DFT results

Within HSE06, N-Nb2O5 in C2/m, no. 12 (ε_biax = +3% in the (100) plane, all other strains zero) is found to have a mean nearest-neighbour (NN) spacing of 1.857 Å, a smallest first-neighbour distance of niobium of 1.718 Å and a longest Nb–neighbour distance in the first coordination sphere of 2.559 Å.
tetragonal Hf3VNi4 in P4/mmm, no. 123 was studied in LDA (remark: doubtful), where its frequency of the lowest Γ-point optical mode (negative values denote imaginary frequencies) equals 48.71 cm-1.
rhombohedral Rh2RuAl4 in R3m, no. 160 (+1% (0001) biaxial strain) was studied in r²SCAN, where its strain energy equals 2.812 meV/atom and its mean biaxial stress (tension positive) equals 3.092 GPa.
orthorhombic HfTaNbWSi2 in Amm2, no. 38 was studied in r2SCAN+rVV10 (remark: doubtful: it includes the strain energy of another functional's geometry), where its energy relative to the ordered Cm structure equals 0.234 meV/atom.